Simulation summary

r2SCAN meta-GGA gives Ta$_{2}$Nb$_{4}$C$_{3}$ (P-3m1) an energy of formation of -0.66 eV per atom. DFT (PBEsol) gives BaIr$_{2}$Si$_{2}$ (I4/mmm) an energy of formation of -0.82 eV per atom. DFT (PBEsol) gives GdInO$_{3}$ (R-3c) an energy of formation of -2.46 eV per atom. PET-OMat-S (machine-learned potential) predicts that Co$_{3}$TlAl$_{2}$ (P4/mmm) (remark: without LO-TO splitting) has a top optical phonon of 367 cm⁻¹.